Simulation summary

With r2SCAN+SOC, we obtain for holes in NdRh3C (Pm-3m) (remark: The undoped crystal's own electrons and holes change the coefficient by 10 μV/K or more up to 10²¹ per cm³ at 300 K, up to 10²¹ at 600 K and up to 10²¹ at 900 K, and the second set's often at heavier doping and lower temperature too. Those values, of which some even have their sign reversed, hang on the overlap, and on giving electrons and holes the same relaxation time. r2SCAN can close a real gap. In the DFT code and without spin-orbit coupling, HSE06 gives these bands no gap) a thermopower at 600 K for a doping level of 1e+18 cm⁻³ of -12 μV K⁻¹, a thermopower at 600 K for a doping level of 1e+19 cm⁻³ of -12 μV K⁻¹, a thermopower at 600 K for a doping level of 1e+20 cm⁻³ of -12 μV K⁻¹ and a thermopower at 600 K for a doping level of 1e+21 cm⁻³ of -4 μV K⁻¹.
With r²SCAN, we obtain for TmCuSi (P63/mmc) an rms atomic displacement of thulium per Cartesian direction at 0 K of 0.034 Å, an rms atomic displacement of copper per Cartesian direction at 0 K of 0.046 Å and an rms atomic displacement of silicon per Cartesian direction at 0 K of 0.050 Å.
Calculations on electrons in cubic Bi₆Sr₄O₁₉ (I23) with r2SCAN+SOC (remark: The undoped crystal's own electrons and holes change the coefficient by 10 μV/K or more up to 10¹⁹ per cm³ at 900 K, and the second set's often at heavier doping and lower temperature too. Those values hang on the gap, and on giving electrons and holes the same relaxation time. r2SCAN usually makes a gap too narrow. HSE06 gives these bands a gap of 1.57 eV) yield a thermopower at room temperature for a doping level of 1e+18 cm⁻³ of -371 μV K⁻¹, a thermopower at room temperature for a doping level of 1e+19 cm⁻³ of -184 μV K⁻¹ and a thermopower at room temperature for a doping level of 1e+20 cm⁻³ of -55 μV K⁻¹.
With r²SCAN, we obtain for Fe3PtN (Pm-3m) an rms atomic displacement of iron per Cartesian direction at 298 K of 0.094 Å, an rms atomic displacement of platinum per Cartesian direction at 298 K of 0.085 Å and an rms atomic displacement of nitrogen per Cartesian direction at 298 K of 0.090 Å.